{"formula": "LiNbO3-type TiZnO3", "xc": "r²SCAN", "mean atomic volume [Å³ per atom]": 10}
{"formula": "Sn2Ag2Ba", "sg": "I4/mmm", "xc": "r²SCAN", "average frequency weighted by the Ba partial VDOS [cm⁻¹]": 80, "average frequency weighted by the Ag partial VDOS [cm⁻¹]": 83, "average frequency weighted by the Sn partial VDOS [cm⁻¹]": 105}
{"formula": "BaSrAs4", "sg": "Pm", "xc": "r2SCAN+rVV10", "closest As–As contact distance [Å]": 2.52, "Sr–As nearest-neighbor distance [Å]": 3.16, "Ba–As nearest-neighbor distance [Å]": 3.29}
{"formula": "AlRbAs2O7", "sg": "P-1", "case": "holes", "xc": "r2SCAN + SOC", "remark": "The holes are so heavy that they may hop rather than move in bands, which the calculation assumes", "Seebeck coefficient S at T = 900 K and doping concentration 1e+18 cm⁻³ [μV K⁻¹]": 792, "Seebeck coefficient S at T = 900 K and doping concentration 1e+19 cm⁻³ [μV K⁻¹]": 594, "Seebeck coefficient S at T = 900 K and doping concentration 1e+20 cm⁻³ [μV K⁻¹]": 395, "Seebeck coefficient S at T = 900 K and doping concentration 1e+21 cm⁻³ [μV K⁻¹]": 194}
{"formula": "La4K5Si4O16F", "sg": "I-4", "case": "electrons", "xc": "r2SCAN + SOC", "remark": "The electrons are so heavy that they may hop rather than move in bands, which the calculation assumes", "Seebeck coefficient S at T = 900 K and doping concentration 1e+18 cm⁻³ [μV K⁻¹]": -898, "Seebeck coefficient S at T = 900 K and doping concentration 1e+19 cm⁻³ [μV K⁻¹]": -700, "Seebeck coefficient S at T = 900 K and doping concentration 1e+20 cm⁻³ [μV K⁻¹]": -502, "Seebeck coefficient S at T = 900 K and doping concentration 1e+21 cm⁻³ [μV K⁻¹]": -304}
{"formula": "TaNiO4", "sg": "I4_1md", "xc": "r2SCAN+U and HSE06", "highest longitudinal piezoelectric constant e [C/m²]": 1.63, "maximum longitudinal piezoelectric strain constant [pC/N]": 4.0, "highest shear-mode piezoelectric charge coefficient [pC/N]": 3.1, "magnitude of the hydrostatic piezoelectric coefficient d_h [pC/N]": 4.8, "maximum longitudinal piezoelectric voltage coefficient g_33* [mV m/N]": 16.1, "max. thickness-mode k² [%]": 2.8}
{"formula": "BaSb2O6", "sg": "P-31m", "xc": "r²SCAN", "c_v at 298 K [J g⁻¹ K⁻¹]": 0.352}
{"formula": "Cu2MgSe2", "sg": "R-3m", "xc": "HSE06 + SOC", "undoped electrical conductivity over relaxation time at 900 K [×10¹⁸ per Ω m s]": 0.0022}
{"formula": "InCuTeS", "sg": "Cc", "case": "holes", "xc": "r2SCAN + SOC", "remark": "The undoped crystal's own electrons and holes change the coefficient by 10 μV/K or more up to 10¹⁸ per cm³ at 600 K and up to 10¹⁹ at 900 K, and the second set's often at heavier doping and lower temperature too. Those values, of which some even have their sign reversed, hang on the gap, and on giving electrons and holes the same relaxation time. r2SCAN usually makes a gap too narrow. HSE06 gives these bands a gap of 1.00 eV", "peak τ-scaled power factor σS²/τ at 300 K [×10¹⁰ W/(m K² s)]": 12, "peak τ-scaled power factor σS²/τ at 600 K [×10¹⁰ W/(m K² s)]": 36, "peak τ-scaled power factor σS²/τ at 900 K [×10¹⁰ W/(m K² s)]": 59}
{"formula": "SrPdSn3", "sg": "I4mm", "xc": "PBEsol + SOC", "resistivity at 300 K with current parallel to a [μΩ·cm]": 21, "c-axis resistivity at 300 K [μΩ·cm]": 32}
{"formula": "Pd5Si2", "sg": "C2/c", "xc": "r²SCAN", "ω_p [eV]": 3.9, "rms Fermi velocity √⟨v_F²⟩ [×10⁶ m/s]": 0.52, "total DOS at the Fermi level (both spins) [per eV per atom]": 0.31, "electron-phonon coupling strength": 0.38, "transport electron-phonon coupling constant": 0.37, "median phonon energy weighted by α_tr²F(ω)/ω [meV]": 9.1}
{"formula": "MgBeSi2As4", "sg": "I-4", "case": "holes", "xc": "r2SCAN + SOC", "Seebeck coefficient S at T = 900 K and doping concentration 1e+18 cm⁻³ [μV K⁻¹]": 694, "Seebeck coefficient S at T = 900 K and doping concentration 1e+19 cm⁻³ [μV K⁻¹]": 497, "Seebeck coefficient S at T = 900 K and doping concentration 1e+20 cm⁻³ [μV K⁻¹]": 305, "Seebeck coefficient S at T = 900 K and doping concentration 1e+21 cm⁻³ [μV K⁻¹]": 145}
{"formula": "CrMg3N4", "sg": "Pmn2_1", "case": "holes", "xc": "r2SCAN + SOC", "peak τ-scaled power factor σS²/τ at 300 K [×10¹⁰ W/(m K² s)]": 16, "peak τ-scaled power factor σS²/τ at 600 K [×10¹⁰ W/(m K² s)]": 30, "peak τ-scaled power factor σS²/τ at 900 K [×10¹⁰ W/(m K² s)]": 37}
{"formula": "MnO5Se", "sg": "C2/c", "case": "temperature: 600 K", "xc": "r2SCAN+U", "κ_ph ∥ a [W m⁻¹ K⁻¹]": 3.1, "κ_L along b [W m⁻¹ K⁻¹]": 3.4, "phonon thermal conductivity parallel to c [W m⁻¹ K⁻¹]": 5.2}
{"formula": "SrLaI4", "sg": "C2/c", "case": "electrons", "xc": "r2SCAN + SOC", "remark": "The undoped crystal's own electrons and holes change the coefficient by 10 μV/K or more up to 10²⁰ per cm³ at 300 K, up to 10²⁰ at 600 K and up to 10²¹ at 900 K, and the second set's often at heavier doping and lower temperature too. Those values, of which some even have their sign reversed, hang on the overlap, and on giving electrons and holes the same relaxation time. r2SCAN can close a real gap", "Seebeck coefficient S at T = 600 K and doping concentration 1e+18 cm⁻³ [μV K⁻¹]": 13, "Seebeck coefficient S at T = 600 K and doping concentration 1e+19 cm⁻³ [μV K⁻¹]": 12, "Seebeck coefficient S at T = 600 K and doping concentration 1e+20 cm⁻³ [μV K⁻¹]": 4, "Seebeck coefficient S at T = 600 K and doping concentration 1e+21 cm⁻³ [μV K⁻¹]": 39}
{"formula": "PbMnS2O8", "sg": "P4_32_12", "xc": "r2SCAN+U", "remark": "without LO-TO splitting", "highest-frequency Γ mode without LO–TO splitting [cm⁻¹]": 1187}
{"formula": "BaSrMgAs2", "sg": "Cmc21", "xc": "r2SCAN+rVV10 and r2SCAN", "frequency of the strongest IR mode [cm⁻¹]": 263, "integrated intensity of the strongest infrared absorption band [km/mol]": 264, "IR intensity summed over all modes [km/mol]": 1439, "highest polar longitudinal optical phonon frequency [cm⁻¹]": 287}
{"formula": "Nb2CuO6", "sg": "Pbcn", "case": "temperature: 600 K", "xc": "r²SCAN", "cubic anharmonic force as a percentage of the harmonic force at classical thermal displacements": 21, "100 × τ_4ph⁻¹/τ_total⁻¹ for heat-carrying modes": 14, "coherences' conductivity κ_C as a percentage of total lattice thermal conductivity": 33}
{"formula": "Mo2La2O7", "sg": "I4_1/a", "xc": "r2SCAN+U", "formation energy from the elements [eV per atom]": -2.9}
{"formula": "Ta2MgS4", "sg": "Imm2", "case": "temperature: 600 K", "xc": "r²SCAN", "κ_ph ∥ a [W m⁻¹ K⁻¹]": 9.5, "κ_L along b [W m⁻¹ K⁻¹]": 2.8, "phonon thermal conductivity parallel to c [W m⁻¹ K⁻¹]": 8.8}
{"formula": "CaCO3-IIIb", "sg": "P-1", "case": "electrons", "xc": "HSE06 + SOC", "Seebeck coefficient S at T = 300 K and doping concentration 1e+18 cm⁻³ [μV K⁻¹]": -654, "Seebeck coefficient S at T = 300 K and doping concentration 1e+19 cm⁻³ [μV K⁻¹]": -456, "Seebeck coefficient S at T = 300 K and doping concentration 1e+20 cm⁻³ [μV K⁻¹]": -261, "Seebeck coefficient S at T = 300 K and doping concentration 1e+21 cm⁻³ [μV K⁻¹]": -90}
{"formula": "SiPN3", "sg": "P21", "case": "at 300 K", "xc": "r²SCAN", "frequency ω at which the normalized cumulative κ_L of 100 nm grains reaches 50% [cm⁻¹]": 196, "frequency ω at which the normalized cumulative κ_L of 100 nm grains reaches 90% [cm⁻¹]": 383}
{"formula": "RhAsS", "sg": "Pca21", "case": "holes", "xc": "r2SCAN + SOC", "remark": "The undoped crystal's own electrons and holes change the coefficient by 10 μV/K or more up to 10¹⁸ per cm³ at 900 K, and the second set's often at heavier doping and lower temperature too. Those values hang on the gap, and on giving electrons and holes the same relaxation time. r2SCAN usually makes a gap too narrow. HSE06 gives these bands a gap of 1.83 eV", "Seebeck coefficient S at T = 300 K and doping concentration 1e+18 cm⁻³ [μV K⁻¹]": 610, "Seebeck coefficient S at T = 300 K and doping concentration 1e+19 cm⁻³ [μV K⁻¹]": 413, "Seebeck coefficient S at T = 300 K and doping concentration 1e+20 cm⁻³ [μV K⁻¹]": 224, "Seebeck coefficient S at T = 300 K and doping concentration 1e+21 cm⁻³ [μV K⁻¹]": 79}
{"formula": "MgSb2F12", "sg": "P-1", "xc": "r2SCAN+rVV10", "average frequency weighted by the Mg partial VDOS [cm⁻¹]": 330, "average frequency weighted by the Sb partial VDOS [cm⁻¹]": 246, "average frequency weighted by the F partial VDOS [cm⁻¹]": 333}